Computed values

Q: What does r²SCAN give for Ca3CrS5 (P6_3/mcm, No. 193)?
A: The formation energy per atom is -1.77 eV/atom.

Task: estimate the r2SCAN+U result for Bi2MgMnO6 (P2_1/c, No. 14).
Answer: formation energy per atom -1.86 eV/atom

Q: What does r2SCAN+rVV10 give for CdSbP (C2, No. 5)?
A: The formation energy per atom is -0.05 eV/atom.

Task: estimate the r2SCAN+rVV10 result for Ca2ZnAsN (P2_1/m, No. 11).
Answer: formation energy per atom -1.07 eV/atom

Q: What does r²SCAN give for CsAsTeO6 (P312, No. 149)?
A: The formation energy per atom is -1.40 eV/atom.

Task: estimate the GGA-PBEsol result for La7Sn3N2 (Cmmm, No. 65).
Answer: formation energy per atom -0.99 eV/atom

Task: estimate the r2SCAN+rVV10 result for tetragonal TlSe.
Answer: formation energy per atom -0.37 eV/atom
In experiments on TlSe (I4/mcm), the formation enthalpy is -61.1 kJ/mol, or -0.317 eV/atom (tetragonal, 298 K).

Task: estimate the r²SCAN result for Ca3PN (Pm-3m).
Answer: formation energy per atom -1.22 eV/atom

Q: What does r2SCAN+rVV10 give for SrAl2S4 (Cccm, No. 66)?
A: The formation energy per atom is -1.70 eV/atom.

Q: What does r²SCAN give for CdAu2GeS4 (Pna2_1, No. 33)?
A: The formation energy per atom is -0.35 eV/atom.

Q: What does HSE give for BeGeAsP (Cc, No. 9)?
A: The formation energy per atom is -0.29 eV/atom.

Q: What does r2SCAN+rVV10 give for CrSeBr (Pmmn, No. 59)?
A: The formation energy per atom is -0.94 eV/atom.

Task: estimate the r2SCAN+rVV10 result for PtSn4 (Ccce).
Answer: formation energy per atom -0.26 eV/atom

Task: estimate the r²SCAN result for Fe7Pd6 (Pbam, No. 55).
Answer: formation energy per atom -0.05 eV/atom

Task: estimate the r²SCAN result for YCuS2 (P6_3/mmc, No. 194).
Answer: formation energy per atom -1.52 eV/atom

Q: What does GGA-PBEsol give for Sc4O (Cmce, No. 64)?
A: The formation energy per atom is -1.21 eV/atom.